Calculated properties

| crystal | system | theory | remark | O K-edge onset energy (σ = 0.25 Mb) [eV] | intensity-weighted mean energy of the O K-edge absorption (528–548 eV) [eV] | energy of the sole O K-edge XANES peak [eV] |
|---|---|---|---|---|---|---|
| amorphous InGaZnO4 (cooled at 270 K/ps) | mean spectrum of 8 random O atoms, defect-free, quenched sample 3, 1 eV broadening, energy scale calibrated to ZnO's measured peak | r2SCAN with half a core hole | such values missed their lab check; a learned potential made the glass | 531.70 | 538.71 | 536.0 |